DFT results

| crystal | space group | case | method | remark | electron band mass [mₑ] |
|---|---|---|---|---|---|
| Ge2ZrTiO6 | R3m | - | PBE | doubtful | 1.50 |
| HfCs2I6 | Fm-3m, no. 225 | - | RPBE | doubtful | 1.29 |
| α-GaPO4 | - | - | PBE+D3(BJ) | - | 0.52 |
| TaInSn2O6 | P4/mmm, no. 123 | - | mBJ | - | 0.32 |
| Rh2O3 | R-3c | - | PBE | - | 2.74 |
| GaInY2O6 | P-6m2, no. 187 | shear strain of +3.6% between the [11-20] and [0001] directions | LDA | - | 0.36 |
| HfSiO4 | I41md, no. 109 | external pressure of 15 GPa | r2SCAN | - | 1.52 |
| ordered Sn0.5Si0.5O2 | P21, no. 4 | under uniaxial strain of -0.75% in the [001] direction | PBE | - | 0.62 |
| YLaO3 | P21/m, no. 11 | - | PBE | - | 1.18 |
| TiZrPb2O6 | R3m, no. 160 | - | r2SCAN | - | 1.29 |
| ordered GeSe0.75S0.25 | Cmc21, no. 36 | - | r2SCAN | - | 0.23 |
| SnGeSi4N8 | Pm | -1% biaxial strain in the (001) plane | PBE | - | 0.44 |